{"formula": "GeMg4O5", "sg": "I4/mmm", "xc": "DFT-HSE06", "remark": "doubtful: it includes the strain energy of another functional's geometry", "energy of formation [eV per atom]": -2.27}
{"formula": "La2PtAu", "sg": "Pmc21", "xc": "OFR2", "remark": "doubtful: it includes the strain energy of another functional's geometry", "energy of formation [eV per atom]": -1.03}
{"formula": "Sc6Ru3Pd2", "sg": "Immm", "xc": "DFT-r2SCAN", "energy of formation [eV per atom]": -0.68}
{"formula": "yttrium manganese antimonide YMnSb2", "sg": "P4/nmm", "xc": "DFT-r2SCAN", "energy of formation [eV per atom]": -0.73}
{"formula": "Cs4Ag2PAs", "sg": "Amm2", "xc": "DFT-r2SCAN", "energy of formation [eV per atom]": -0.45}
{"formula": "copper sulfide Cu2S3", "sg": "R-3m", "xc": "rMS-RPBEl", "remark": "doubtful: it includes the strain energy of another functional's geometry", "energy of formation [eV per atom]": 0.25}
{"formula": "calcium magnesium arsenide CaMg5As4", "sg": "P-3m1", "xc": "DFT-r2SCAN", "energy of formation [eV per atom]": -0.95}
{"formula": "MgCrRh4Ga2 intermetallic", "sg": "P4/mmm", "xc": "DFT-r2SCAN", "energy of formation [eV per atom]": -0.63}
{"formula": "In3GaN2As2", "sg": "Cm", "xc": "SevenNet-l3i5 (machine-learned potential)", "energy of formation [eV per atom]": 0.01}
{"formula": "Sn3Be2Se4Te", "sg": "R3m", "xc": "DFT-PBEsol", "energy of formation [eV per atom]": -0.33}
{"formula": "Ca2SnSiP4", "sg": "I-4", "xc": "PET-OMAD-S (machine-learned potential)", "energy of formation [eV per atom]": -0.57}
{"formula": "rubidium potassium yttrium fluoride Rb2KYF6", "sg": "Fm-3m", "xc": "DFT-r2SCAN", "energy of formation [eV per atom]": -3.57}
{"formula": "In4GeSb2Te", "sg": "I-42m", "xc": "DFT-r2SCAN", "energy of formation [eV per atom]": -0.24}
{"formula": "Ti8Mn3Ag", "sg": "P4/mmm", "xc": "DFT-PBEsol", "energy of formation [eV per atom]": -0.15}
{"formula": "V3Ga3Al2", "sg": "Pmmm", "xc": "mBEEF", "energy of formation [eV per atom]": -0.25}
{"formula": "Ge3Si4C5", "sg": "P3m1", "xc": "LAK", "remark": "doubtful: it includes the strain energy of another functional's geometry", "energy of formation [eV per atom]": 0.77}
{"formula": "calcium technetium fluoride CaTcF6", "sg": "R-3", "xc": "DFT-PBEsol", "energy of formation [eV per atom]": -2.70}
{"formula": "Mo8Ni", "sg": "I4/mmm", "xc": "DFT-HSE06", "remark": "doubtful: it includes the strain energy of another functional's geometry", "energy of formation [eV per atom]": 0.16}
{"formula": "In4Al2PAs5", "sg": "P3m1", "xc": "GAM", "energy of formation [eV per atom]": 0.01}
{"formula": "MnCo7", "sg": "P-6m2", "xc": "MACE-MPA-0 (machine-learned potential)", "energy of formation [eV per atom]": 0.01}
{"formula": "titanium phosphide Ti5P6", "sg": "Cmmm", "xc": "DFT-PBEsol", "energy of formation [eV per atom]": -0.89}
{"formula": "ZrSiGe2", "sg": "Pmm2", "xc": "DFT-HSE06", "energy of formation [eV per atom]": 0.37}
{"formula": "Ir2HgGa intermetallic", "sg": "Pm-3m", "xc": "DFT-PBEsol", "energy of formation [eV per atom]": 0.07}
{"formula": "InB2N3", "sg": "P63/m", "xc": "rVV10", "energy of formation [eV per atom]": -0.55}
{"formula": "TaRu7 intermetallic", "sg": "Fm-3m", "xc": "SevenNet-0 (machine-learned potential)", "energy of formation [eV per atom]": -0.06}
{"formula": "HgCu5 intermetallic", "sg": "Amm2", "xc": "DFT (LDA)", "remark": "doubtful: it relaxed to a cell whose proportions differ from the given one's by over 8%", "energy of formation [eV per atom]": -0.01}
{"formula": "Sc4CAs2", "sg": "I4/mmm", "xc": "DFT-PBEsol", "energy of formation [eV per atom]": -1.01}
{"formula": "yttrium cobalt manganese oxide Y2CoMnO6", "sg": "R-3", "xc": "DFT-PBEsol", "energy of formation [eV per atom]": -2.52}
{"formula": "CoCu", "sg": "Pm-3m", "xc": "DFT-r2SCAN", "remark": "doubtful: it includes the strain energy of another functional's geometry", "energy of formation [eV per atom]": 0.31}
{"formula": "calcium tantalum oxide Ca2TaO4", "sg": "I4/mmm", "xc": "DFT-HSE06", "remark": "doubtful: it includes the strain energy of another functional's geometry", "energy of formation [eV per atom]": -2.85}
{"formula": "Al2SSe2", "sg": "Cc", "xc": "PBEsol+D3(BJ)", "remark": "doubtful: it includes the strain energy of another functional's geometry", "energy of formation [eV per atom]": -0.86}
{"formula": "TaRh2 intermetallic", "sg": "Pnma", "xc": "OFR2", "remark": "doubtful: it includes the strain energy of another functional's geometry", "energy of formation [eV per atom]": -0.56}